First-principles data

Crystal; Space group; System; Theory; Remark; Result; experiment
zinc-blende CdSe; -; neutral hydrogen interstitial, 32-atom supercell; PBEsol; -; largest displacement of a host atom 0.694 angstrom; -
full-Heusler Ni2MnSn; -; (110) face, 8.6 Å slab; PBE; -; surface energy γ 1.2 J m-2; -
Ba2PdO3; Immm; (100) surface, 9.7 Å film; r2SCAN; -; surface energy γ 1.2 J m-2; -
HfN; P63/mmc; (10-10) surface, 10.8 Å film; PBEsol; -; electron work function 3.9 eV; HfN (Fm-3m): work function 3.7 eV
ScInN2; -; (010) film, about 8 Å thick ({110} on the underlying cubic axes); HSE06; -; calculated minimum direct band gap 0.649 eV; -
K4CdP2; R-3m; -; r2SCAN; -; E_form -0.5 eV atom⁻¹; -
Au; Im-3m; (110) face, 11.7 Å slab; PW91; -; surface energy γ 1.1 J m-2; Au (fcc, Fm-3m): mean surface energy 1.4 J/m² (solid surface tension)
ordered In0.5Al0.5P0.5Sb0.25As0.25; Pm; -; revPBE; doubtful: it includes the strain energy of another functional's geometry; alloy formation enthalpy from the R3m parent compounds InAlPAs and InAlPSb 7.540 meV per atom; -